A neutral copper interstitial (Cu_{i}) in monoclinic PtS2O8 (space group C2/m, No. 12) (33-atom supercell) was studied in r2SCAN+rVV10, where its net spin magnetization integrated over the cell equals 1 μ_B and its maximum local spin moment equals 0.583 μ_B.
Within DFT-r2SCAN, a neutral bromine monovacancy (VBr) (4-fold site) in orthorhombic Li2FeBr4 (space group Cmmm, No. 65) (28-atom supercell) (remark: doubtful: the run may have ended in a false, metastable or unconverged electronic or spin state) is found to have a maximum local spin moment of 3.516 μ_B.
Within HISS, a neutral scandium monovacancy (VSc) (next to 8 Ag and 6 Sc) in monoclinic Mg2Sc3Ag3 (space group C2/m, No. 12) (32-atom supercell) is found to have a density of states within about 0.4 eV of the Fermi energy of 0.521 states/eV per atom.
Rhenium on the calcium site (ReCa) in pyrochlore calcium pyrotantalate (1 of 8 replaced) was studied in HISS, where its theoretical largest spacing between adjacent energy levels near the Fermi level equals 2.106 eV, its theoretical E_LUMO − E_HOMO equals 2.106 eV, its net spin magnetization integrated over the cell equals 5 μ_B and its maximum local spin moment equals 2.818 μ_B.
Within PET-OMAD-S (machine-learned potential), tetragonal YRh4Ge2 (space group P42/mnm, No. 136) is found to have a Voigt–Reuss–Hill shear modulus of 58.08 GPa, a Hill Young's modulus EH of 157.1 GPa, an elastic constant C11 of 219.3 GPa, an elastic constant C12 of 163.9 GPa, an elastic constant C13 of 140.1 GPa and an elastic constant C33 of 270.8 GPa.
Within MACE-MPA-0 (machine-learned potential), molybdenum on the titanium site (MoTi) (site 2 of 2) in monoclinic Ti3C2N (space group C2/m, No. 12) (1 of 15 replaced) is found to have a substitution energy E_sub of 1.52 eV.
Within DFT-HSE06, monoclinic Cu4Co2SiGeO10 (space group Cm, No. 8) (remark: doubtful) is found to have a theoretical electronic band gap of 1.20 eV.
monoclinic InAl2Ga2BP6 (space group Cm, No. 8) was studied in GFN1-xTB (tight binding), where its formation energy referenced to the Cm phases of InGa4BP6 and InAl4BP6 equals -34.17 meV atom⁻¹.
monoclinic InGa2AlS6 (space group C2/c, No. 15) was studied in DFT-r2SCAN, where its lattice parameter a equals 11.96 angstrom, its b equals 10.95 angstrom and its unit-cell parameter c equals 6.369 angstrom.
Within PET-OMat-S (machine-learned potential), cubic In4Sn4BiSb3 (space group P-43m, No. 215) is found to have a Voigt–Reuss–Hill shear modulus of 3.64 GPa, a Hill Young's modulus EH of 10.53 GPa, a Γ-point frequency of the computational cell's topmost phonon branch of 103.0 cm⁻¹, a νH of 0.446, an aggregate compressional wave velocity VP of 2.470 km/s and a transverse acoustic velocity vT in polycrystalline form of 0.771 km/s.
Within r2SCAN+D3(BJ), CdZn7S7Se (space group P3m1) is found to have a theoretical largest spacing between adjacent energy levels near the Fermi level of 1.342 eV and a theoretical E_LUMO − E_HOMO of 1.342 eV.
Within DFT-PBEsol, a monoclinic NaO2Cl(110) slab (space group C2/c, No. 15) (film thickness 12.9 Å) is found to have an ionization potential of 4.78 eV.